First-principles data

1. tetragonal ordered W0.6Mo0.4Si2 (space group I4/mmm): DFT-HSE06 DOS within ~0.4 eV of EF 0.064 states/eV per atom
2. tetragonal Mg12PdIn3 (space group P4/mmm), neutral Pd on the In site (Pd(In)) (site 2 of 2), 32-atom cell: DFT-r2SCAN DOS within ~0.4 eV of EF 0.385 states/eV per atom